First-principles data

amorphous SiO2 with 4.1 Si-CH3 per nm², aniline adsorbed, 1.45 nm² cell, gas at 10 Pa
functional: transition-state theory on optB88-vdW//r2SCAN+rVV10
remark: not checked against measurements; one patch of a glass that a learned potential made; the slab may have a lower form
common logarithm of the fraction of sites occupied by the intact molecule at equilibrium at 250 °C, disregarding reactions: -3.6

bare Ru(0001) slab, MoO2Cl2 adsorbed on a full inhibitor layer of (dimethylamino)trimethylsilane (bound by SiMe3(NMe2) → SiC5H14N* + ½ H2; 1.9 per nm²), at a gas pressure of 10 Pa, in a 1.57 nm² simulation cell
functional: transition-state theory on r2SCAN+rVV10
remark: not checked against measurements; it binds more strongly between the inhibitors; with estimated vibrations
common logarithm of the fraction of sites occupied by the intact molecule at equilibrium at 400 °C, disregarding reactions: -4.3

amorphous Al2O3 with 7.2 OH per nm², Mo(CO)6 adsorbed on a full inhibitor layer of trichloro(propyl)silane (bound by Si(nPr)Cl3 + H* → SiC3H7Cl2* + HCl; 2.7 per nm²), 1.11 nm² cell, gas at 10 Pa
functional: transition-state theory on optB88-vdW//r2SCAN+rVV10
remark: not checked against measurements; one patch of a glass that a learned potential made; the slab has a lower form; with estimated vibrations
common logarithm of the fraction of sites occupied by the intact molecule at equilibrium at 250 °C, disregarding reactions: -4.1

bare Cu(111), HfCl4 adsorbed on a full inhibitor layer of methanethiol (bound by MeSH → CH3S* + ½ H2; 6.1 per nm²), less one molecule per cell,, 1.48 nm² cell, gas at 10 Pa
functional: transition-state theory on optB88-vdW//r2SCAN+rVV10
remark: not checked against measurements; the inhibitors move aside, over an unknown barrier; with estimated vibrations
common logarithm of the fraction of sites occupied by the intact molecule at equilibrium at 250 °C, disregarding reactions: 0.0

amorphous Si3N4 with 4.3 NH2 and 4.3 NH per nm², carrying the product of N-H* + Mo(NtBu)2(NMe2)2 → N-Mo(NtBu)2(NMe2)* + HNMe2, H2 adsorbed, 2.33 nm² cell, gas at 10 Pa
functional: transition-state theory on r2SCAN+rVV10
remark: not checked against measurements; one patch of a glass that a learned potential made; the slab has a lower form
common logarithm of the fraction of sites occupied by the intact molecule at equilibrium at 250 °C, disregarding reactions: -7.7

clean TiN(100), MoCl5 adsorbed on a full inhibitor layer of hexanethiol (bound by HexSH → C6H13S* + ½ H2; 5.6 per nm²), less one molecule per cell,, at a gas pressure of 10 Pa, in a 1.78 nm² simulation cell
functional: transition-state theory on optB88-vdW//r2SCAN+rVV10
remark: not checked against measurements; the adsorbed precursor is ionized, so this holds only at about one per cell; with estimated vibrations
common logarithm of the fraction of sites occupied by the intact molecule at equilibrium at 400 °C, disregarding reactions: -4.5

bare Mo(110) slab, HfCl4 adsorbed on a full inhibitor layer of pyridine (bound by pyridine → C5H4N* + ½ H2; 4.6 per nm²), at a gas pressure of 10 Pa, in a 1.54 nm² simulation cell
functional: transition-state theory on r2SCAN+rVV10
remark: not checked against measurements; with estimated vibrations
common logarithm of the fraction of sites occupied by the intact molecule at equilibrium at 250 °C, disregarding reactions: -9.4

clean C54-TiSi2(001) surface, MoCl5 adsorbed on a full inhibitor layer of aniline (bound by aniline → C6H6N* + H*; 4.5 per nm²), less one molecule per cell,, at a gas pressure of 10 Pa, in a 1.57 nm² simulation cell
functional: transition-state theory on optB88-vdW//r2SCAN+rVV10
remark: not checked against measurements; the slab has a lower form; with estimated vibrations
common logarithm of the fraction of sites occupied by the intact molecule at equilibrium at 400 °C, disregarding reactions: -0.1

amorphous HfO2 with 6.7 OH per nm², H2 adsorbed on a full inhibitor layer of acetic acid (bound by AcOH + OH* → C2H3O2* + H2O; 6.7 per nm²), 1.19 nm² cell, gas at 10 Pa
functional: transition-state theory on r2SCAN+rVV10
remark: this method missed its lab check on layers' densities and losses; one patch of a glass that a learned potential made
common logarithm of the fraction of sites occupied by the intact molecule at equilibrium at 250 °C, disregarding reactions: -7.3

bare W(110), (cyclopentadienyl)tris(dimethylamido)hafnium adsorbed on a full inhibitor layer of 1-hexyne (bound by BuCCH → C6H9* + ½ H2; 5.4 per nm²), less one molecule per cell,, 1.48 nm² cell, gas at 10 Pa
functional: transition-state theory on r2SCAN+rVV10
remark: not checked against measurements; with estimated vibrations
common logarithm of the fraction of sites occupied by the intact molecule at equilibrium at 250 °C, disregarding reactions: -9.7

hydroxylated m-ZrO2(-111) with 4.5 × 10¹⁴ bridging OH/cm², MoO2Cl2 adsorbed on a full inhibitor layer of acetylacetone (enol) (bound by Hacac + OH* → C5H7O2* + H2O; 3.0 per nm²), less one molecule per cell,, at a gas pressure of 10 Pa, in a 1.33 nm² simulation cell
functional: transition-state theory on ωB97M-V//r2SCAN+rVV10
remark: not checked against measurements; the reference layer relaxed to a lower form; with estimated vibrations
common logarithm of the fraction of sites occupied by the intact molecule at equilibrium at 400 °C, disregarding reactions: -3.5

amorphous TiO2 with 4.1 OH per nm², TiCl4 adsorbed on a full inhibitor layer of aniline (bound by aniline + OH* → C6H6N* + H2O; 2.7 per nm²), 1.46 nm² cell, gas at 10 Pa
functional: transition-state theory on r2SCAN+rVV10
remark: not checked against measurements; one patch of a glass that a learned potential made; with estimated vibrations
common logarithm of the fraction of sites occupied by the intact molecule at equilibrium at 250 °C, disregarding reactions: 0.0

4H-SiC(0001), with one OH on each top Si atom, tetrakis(dimethylamido)hafnium adsorbed, 0.98 nm² cell, gas at 10 Pa
functional: transition-state theory on HSE06-D3(BJ)//r2SCAN+rVV10
remark: not checked against measurements; on the hexagonally stacked one of this polytype's two terraces
common logarithm of the fraction of sites occupied by the intact molecule at equilibrium at 250 °C, disregarding reactions: -10.6

bare Pt(111) slab, HfCl4 adsorbed on a full inhibitor layer of trimethoxy(propyl)silane (bound by Si(nPr)(OMe)3 → SiC6H15O3* + ½ H2; 1.8 per nm²), less one molecule per cell,, at a gas pressure of 10 Pa, in a 1.67 nm² simulation cell
functional: transition-state theory on optB88-vdW//r2SCAN+rVV10
remark: not checked against measurements; with estimated vibrations
common logarithm of the fraction of sites occupied by the intact molecule at equilibrium at 250 °C, disregarding reactions: 0.0

native oxide of Co metal (wurtzite CoO(0001) model, 5.7 bridging OH groups per nm²), bis(ethylcyclopentadienyl)ruthenium adsorbed, at a gas pressure of 10 Pa, in a 1.40 nm² simulation cell
functional: transition-state theory on rev-vdW-DF2//r2SCAN+rVV10
remark: not checked against measurements; this method nearly closes the oxide's gap
common logarithm of the fraction of sites occupied by the intact molecule at equilibrium at 250 °C, disregarding reactions: -6.7